Calculated properties

r²SCAN run on Lu2MoO6 (I-42m), (102) surface, ending in O (out of LuO2) over LuO (out of LuO2) and MoO2 finished: change in distance of the outermost O atoms from the slab midplane on relaxation = -0.33 Å
r²SCAN+rVV10 with HSE06 band edges run on Bi4(P2Se6)3 (P-1, triclinic), substitutional S impurity at the Se site (S_{Se}), Wyckoff 2i, x = 0.17, y = 0.78, z = 0.3, growth conditions giving the defect its lowest formation energy finished: formation energy with the Fermi level at midgap = -0.03 eV
r²SCAN run on BaPd2P2(1 0 1) (P4/mmm, tetragonal), a half-occupied layer of Pd termination above P finished: work function = 3.6 eV
r²SCAN+rVV10 run on C5H6N3NaO7 (P21/m) finished: d_interlayer (bulk) = 7.00 Å, shortest interlayer contact = 1.92 Å
r²SCAN+rVV10 run on Sr3Te2S(10-10) (P-3m1, trigonal), Sr (out of SrTe) termination above Te (out of SrTe) and SrS finished: calculated Eg(surface) = 1.49 eV
r²SCAN+rVV10 with HSE06 band edges run on Bi2Se2S (R3m, rhombohedral), S on the Bi site (S_{Bi}), under growth conditions most conducive to the defect, on the 3a site at (0, 0, 0.2) finished: charge-state +1 formation energy (EF at the VB maximum) = 0.61 eV, charge-state 0 formation energy (EF at the VB maximum) = 1.35 eV, charge-state -1 formation energy (EF at the VB maximum) = 1.66 eV
r²SCAN run on tantalum monohydride(1 1 1) (Cccm, orthorhombic), H termination above 2 Ta finished: work function = 4.1 eV
HSE06 run on RbLuS2(10-11) (R-3m, rhombohedral), a half-occupied layer of Rb termination above S, from the bulk band edges finished: EA = 1.5 eV
r²SCAN with HSE06 band edges run on AgPS (Pnma), N on S's site, in the growth that favours it most finished: charge-state 0 formation energy (EF at the VB maximum) = 2.55 eV, charge-state -1 formation energy (EF at the VB maximum) = 2.60 eV
r²SCAN with HSE06 band edges run on barium indium tantalate (Fm-3m, cubic), substitutional K impurity at the Ba site (K_{Ba}), growth conditions giving the lowest defect formation energy finished: charge-state +1 formation energy (EF at the VB maximum) = 1.41 eV, charge-state 0 formation energy (EF at the VB maximum) = 1.45 eV, charge-state -1 formation energy (EF at the VB maximum) = 2.08 eV
r²SCAN run on orthorhombic BeSiN2 (Pna21), neutral N vacancy, site 4a at 0.08 0.62 0.37, N-rich finished: defect formation energy without geometry optimisation = 6.76 eV, change in net magnetisation = 1 Bohr magnetons
RPA+ on r²SCAN's orbitals run on zinc-blende boron monoarsenide, interstitial Co (Co_{i}) diffusion, q=0, unpaired electrons: 1 (remark: this method missed its lab check) finished: migration energy Em for 3D transport = 1.46 eV